DFT results

Task: estimate the rev-vdW-DF2 on r2SCAN+rVV10 geometries result for the reaction B-C + CH3OH → B-OCH3 + H-C of one molecule with one B-C bond in H-containing amorphous SiBCN (8 at.% H, simulated as Si₂₈B₂₄N₅₄C₈H₁₀) (at a representative 1.6 Å B–C bond, with the attacked B coordinated by 2 N and 1 C, and the leaving C by 4 B at 108°, 118° and 119° to that bond) (remark: the same calculation in r2SCAN+rVV10 missed its lab check on reaction energies; the glass is a bond-switching model; this glass's gap and easiest reactions may be those of defects).
Answer: energy of the product minus that of the free molecule plus the empty glass 0.99 eV

Q: What does r2SCAN+rVV10//rev-vdW-DF2 give for the reaction cyclo[CCH2CHCHCCH2CHCH]* → cyclo[CCH2CHCHCCHCHCH]* + H* on Rh(100) (remark: not checked against measurements)?
A: The energy of reaction with all species adsorbed separately is -0.18 eV.

Q: What does rev-vdW-DF2 give for the reaction Cu(CF3C(O)CC(CF3)O)(vtms)* → Cu(vtms)* + CF3C(O)CC(CF3)O* on Al/Cu-terminated η2-CuAl(001) (axes b < c < a) (vtms: vinyltrimethylsilane, SiC5H12) (remark: this method puts whole depositions too far uphill)?
A: The energy of reaction with all species adsorbed separately is -0.77 eV.

Q: What does r2SCAN+rVV10 give for the reaction SiCl3* → SiCl2* + Cl* (further dissociation; following Si2Cl6 → SiCl3* + SiCl3*; the grafted Si is bonded to one N of the surface; SiCl3 = trichlorosilyl) on bare (0001) surface of β-Si₃N₄ (1.50 nm² surface cell) (remark: not checked against measurements; the starting surface has a lower form)?
A: The reaction energy for forming the product at the most favourable site found is -0.67 eV.

Task: estimate the HSE06-D3(BJ)//r2SCAN+rVV10 result for the reaction O-H* + (O)2Zr(NEtMe)2* → (O)3Zr(NEtMe)* + HNEtMe (later ligand exchange; following O-H* + Zr(NEtMe)4 → O-Zr(NEtMe)3* + HNEtMe and then O-H* + O-Zr(NEtMe)3* → (O)2Zr(NEtMe)2* + HNEtMe; the grafted Zr is bonded to two O and one OH of the surface) on hydroxylated α-phase Al₂O₃(0001) at 15.3 bridging OH per nm² (1.37 nm² supercell) (remark: not checked against measurements).
Answer: reaction energy to the separated products 0.17 eV, reaction energy to the separated products, at the best site found 0.11 eV, reaction energy with the products still adsorbed -0.64 eV and ΔE_des (gaseous product) 0.81 eV

Task: estimate the optB88-vdW//rev-vdW-DF2 result for the splitting of C₂H₄* into 2 CH₂* on the silicon-terminated (210) plane of HfSi (b the shortest axis, a the longest) (remark: not checked against measurements).
Answer: energy of reaction with all species adsorbed separately -0.31 eV

Q: What does r2SCAN on r2SCAN+rVV10 geometries give for the reaction Zn-O + CH3OH → Zn-OCH3 + H-O of one molecule with one Zn-O bond in vitreous InGaZnO₄ (one typical scissile bond of 1.99 Å, first coordination shell of the attacked Zn: 5 O, of the leaving O: 3 Zn, 1 Ga at 101°, 105° and 132° from the bond) (remark: the same calculation in r2SCAN+rVV10 missed its lab check on reaction energies; a learned potential made the glass; other bonds change too; the search is unsure in glasses with a metal)?
A: The energy of the product minus that of the free molecule plus the empty glass is 2.98 eV.

Task: estimate the optB88-vdW//rev-vdW-DF2 result for the surface reaction SiH₂I₂_ads → SiHI₂_ads + H_ads on tetragonal MoSi₂(110) terminated by both Mo and Si atoms (remark: not checked against measurements).
Answer: energy of reaction with all species adsorbed separately -0.05 eV

Task: estimate the r2SCAN+rVV10//rev-vdW-DF2 result for the SiH₃N(C(CH₃)(NCH₃))(CH₃)* → SiH₂N(C(CH₃)(NCH₃))(CH₃)* + H* step on NiSi(010) (Ni/Si termination, axes b < a < c) (remark: not checked against measurements).
Answer: energy of reaction with all species adsorbed separately -1.09 eV

Q: What does rev-vdW-DF2//r2SCAN+rVV10 give for the reaction CH3* + H* → CH4(g) (recombinative desorption) at two top atoms that face each other across a trough (In-CH3 and N-H) on otherwise clean InN(10-10) (1.61 nm² cell) (remark: not checked against measurements)?
A: The reaction energy to the separated products is 1.07 eV, the reaction energy with products still adsorbed is 0.89 eV and the energy required to desorb the gaseous product is 0.18 eV.

Q: What does RPBE//rev-vdW-DF2 give for the surface reaction Al(Me-amd)I2* ⟶ AlI₂* + Me-amd* on an Al-terminated Ni₂Al₃(101̄1) slab (Me-amd: N,N'-dimethylacetamidinate) (remark: this method puts whole depositions too far uphill; an adsorbate has partly split)?
A: The energy of reaction with all species adsorbed separately is -0.87 eV.

Task: estimate the RPBE//r2SCAN+rVV10 result for the reaction O-Zr(C5H5)(NMe2)2* + H2O → O-Zr(C5H5)(NMe2)(OH)* + HNMe2 (co-reactant's ligand exchange; following O-H* + ZrCp(NMe2)3 → O-Zr(C5H5)(NMe2)2* + HNMe2; the grafted Zr is bonded to one O of the surface; one surface proton has also moved) on amorphous Ta₂O₅ surface with an OH density of 4.7 nm⁻² (1.27 nm² surface cell) (remark: not checked against measurements; one patch of a glass that a learned potential made; other bonds change too; the starting surface has a lower form).
Answer: reaction energy from separated reactants to separated products -0.80 eV, energy of reaction from isolated reactants to adsorbed products, before any product desorbs -0.48 eV and energy required to desorb the gaseous product -0.33 eV

Task: estimate the r2SCAN+rVV10 result for the reaction Si-C + H2S → Si-SH + H-C of one molecule with one Si-C bond in organosilicate glass (SiCOH) with 25% of the bridging O atoms replaced by CH₂ (Si₃₂C₁₆O₄₈H₃₂ supercell) (single typical site: bond length 1.85 Å, Si under attack with 2 O and 2 C neighbors, departing C with 2 H and 2 Si neighbors and angles to the bond of 110°, 110° and 111°) (remark: this method missed its lab check on reaction energies; the glass is a bond-switching model).
Answer: energy of the product minus that of the free molecule plus the empty glass 0.35 eV

Q: What does HSE06-D3(BJ)//r2SCAN+rVV10 give for the reaction O-H* + O-Zn(OH)* → (O)2Zn* + H2O (condensation; following O-H* + ZnMe2 → O-ZnMe* + CH4 and then O-ZnMe* + H2O → O-Zn(OH)* + CH4; the grafted Zn is bonded to one O and one OH of the surface) on hydroxylated wurtzite ZnO(0001), with 5.6 bridging OH per nm² (1.08 nm² cell) (remark: not checked against measurements; may be largely strain; the polar slab has an unscreened field)?
A: The reaction energy to the separated products is 2.02 eV, the reaction energy with products still adsorbed is 1.21 eV and the energy required to desorb the gaseous product is 0.82 eV.

Task: estimate the RPBE//rev-vdW-DF2 result for the reaction AlH2(iPr-amd)* → AlH2* + iPr-amd* on Al/Cu-terminated θ-CuAl2(101) (iPr-amd: N,N'-diisopropylacetamidinate) (remark: this method puts whole depositions too far uphill).
Answer: energy of reaction with all species adsorbed separately 0.25 eV

Task: estimate the r2SCAN+rVV10 result for the reaction La-O + HF → La-F + H-O of one molecule with one La-O bond in vitreous La₂Hf₂O₇ (one representative site: d(La–O) = 2.55 Å, attacked La neighbors 8 O, leaving O neighbors 1 Hf + 3 La, ∠La–O–X = 90°, 102°, 103° from this bond) (remark: this method missed its lab check on reaction energies; a learned potential made the glass; other bonds change too; the search is unsure in glasses with a metal; the molecule falls apart with no barrier; the attacked bond doesn't fully break).
Answer: energy of the product minus that of the free molecule plus the empty glass -0.49 eV

Q: What does optB88-vdW//rev-vdW-DF2 give for the reaction Si2H6* → SiH3SiH2* + H* on Ru(0001) precovered with 5.9 Cl per nm² (1.02 nm² cell) (remark: not checked against measurements; an adsorbate has partly split; it may split as it lands)?
A: The energy of reaction with all species adsorbed separately is -0.44 eV.

Task: estimate the rev-vdW-DF2 on r2SCAN+rVV10 geometries result for the reaction Hf-O + NH3 → Hf-NH2 + H-O of one molecule with one Hf-O bond in amorphous Hf2Si2O5N2 (at one 2.33 Å bond picked as typical, with the attacked Hf bonded to 5 O and 2 N, and the leaving O to 1 Si and 2 Hf at angles of 87° and 108° to the bond) (remark: the same calculation in r2SCAN+rVV10 missed its lab check on reaction energies; a learned potential made the glass; other bonds change too; the search is unsure in glasses with a metal; the attacked bond doesn't fully break).
Answer: energy of the product minus that of the free molecule plus the empty glass 1.17 eV

Q: What does RPBE//rev-vdW-DF2 give for the elementary step Pt(acac)2* + O* → Pt(acac)* + CH₃C(O)₂CHC(CH₃)O* (acac = acetylacetonate) on Pt(111) (acac: acetylacetonate) (remark: this method puts whole depositions too far uphill)?
A: The energy of reaction with all species adsorbed separately is -0.24 eV.

Task: estimate the rev-vdW-DF2 on r2SCAN+rVV10 geometries result for the reaction Se-Se + H2S → Se-SH + H-Se of one molecule with one Se-Se bond in vitreous GeSe₂ (typical-bond average, N = 3) (remark: the same calculation in r2SCAN+rVV10 missed its lab check on reaction energies; a learned potential made the glass; many such bonds gave no path).
Answer: energy of the product minus that of the free molecule plus the empty glass 0.18 eV

Task: estimate the RPBE//rev-vdW-DF2 result for the reaction AlH2(N(CH3)3)* → AlH(N(CH3)3)* + H* on Al-terminated NiAl(100) (remark: this method puts whole depositions too far uphill).
Answer: energy of reaction with all species adsorbed separately -0.25 eV

Q: What does RPBE//r2SCAN+rVV10 give for the etch step (*F)(*PF)GaF2 → the surface without it + GaF3(g) (GaF3 leaving; once the site has reacted with 3 F2) on bare GaP(110) (1.25 nm² cell) (remark: not checked against measurements; it's only for a move to another site)?
A: The ΔE_rxn (to adsorbed products) is -0.07 eV.

Task: estimate the ωB97M-V//r2SCAN+rVV10 result for the ligand transfer F* + BCl3 → Cl* + BFCl2, which hands Cl to a top Ga atom (originally bonded to 5 F; already with 1 Cl in place of as many F) on GaF3(01-12) at its fivefold site (2.01 nm² cell) (remark: not checked against measurements; other bonds change too; the ligand ends on another atom).
Answer: reaction energy from the separated reactants to the separated products -1.05 eV and E_des(product) 0.15 eV

Q: What does HSE06-D3(BJ)//r2SCAN+rVV10 give for the reaction Br* + H* → HBr(g) (recombinative desorption) at the two atoms of the upper terrace's last dimer (Si-Br and Ge-H) on otherwise bare Si(001)-2×1 surface with rebonded SB-type steps (4.73 nm² surface cell) (remark: not checked against measurements; a structure isn't fully relaxed; other bonds change too; the steps were kept buckled, though a level form with spins is lower in some methods)?
A: The reaction energy to the separated products is 2.48 eV and the energy required to desorb the gaseous product is 0.11 eV.